Simulation summary

Compound, Space group, System, Method, Result
Co₃Pt, Pmmn, -, DFT (r2SCAN), formation energy per atom -0.1 eV per atom
BiRuO₄, C2/c, -, DFT (r2SCAN), volume per atom 12 Å³/atom
LiMgCr₆GaC₃, Ama2, -, DFT (r2SCAN), formation energy per atom 0.0 eV per atom
Y₂PtGe, Amm2, -, DFT (r2SCAN), formation energy per atom -1.2 eV per atom
Y2Fe3Si4, Ibam, -, DFT (r2SCAN), net magnetization 0.1 μB per atom
MgAl₂SiN₄, Pmn2₁, -, hybrid DFT (HSE06), volume per atom 10 Å³/atom
Li₁₁Cr₃Ti₄O₁₈, C2/m, -, r²SCAN+U, volume per atom 9 Å³/atom
YBiIrSe₅, P2₁/m, -, r²SCAN+rVV10, formation energy per atom -0.9 eV per atom
Cr₃W₂O₁₅, I4̄, start: HSE06, derived from G0W0@HSE06, ΔEg (G₀W₀ − HSE06) 1.01 eV
CrMoO₃, P2/c, -, r²SCAN+U, net magnetization 0.0 μB per atom
CaCrN₂, Fdd2, -, DFT (r2SCAN), net magnetization 0.5 μB per atom
Ba₁₄Fe₆O₁₁(AsO₄)₈, C2, -, r²SCAN+U, volume per atom 15 Å³/atom